Computed values

- GaNbC₂ in P3m1, trigonal: PET-OMAD-S (machine-learned potential) C44 35.42 GPa, VRH Poisson's ratio 0.363, longitudinal wave velocity of the polycrystalline aggregate 6.121 km s⁻¹, vt (polycrystal) 2.838 km s⁻¹, Debye temperature ΘD from the average sound velocity 401.1 K
- CdHg₂SeTe₂ in P3m1, trigonal: Stillinger-Weber (force field) bulk modulus B 45 GPa
- KScHf₂Se₆ in Amm2, orthorhombic: PET-OMat-S (machine-learned potential) E_form -1.18 eV per atom
- TiZr2TaSe8 in C2/m, +1.5% biaxial strain in the (100) plane: PBE+D3(BJ) longest center-to-vertex distance in the Se coordination polyhedron 2.671 Å, strain perpendicular to the (100) plane -0.654 %
- NaVPO₅ in C2/c, monoclinic, spins ferromagnetic: r²SCAN+rVV10 largest local spin magnetic moment μ_spin 1.024 Bohr magnetons
- sinoite (disilicon dinitride oxide), -4.5% biaxial strain in the (010) plane: PET-OMat-S (machine-learned potential) energy relative to the unstrained structure 48.39 meV atom⁻¹, average in-plane normal stress (+ tensile, − compressive) -14.08 GPa
- TaNbN2 in Cm: PBEsol DOS near EF (about ±0.4 eV) 0.132 states/eV per atom
- GeSi₆C in Pm, monoclinic: MACE-MPA-0 (machine-learned potential) atomic volume 17.9 Å³/atom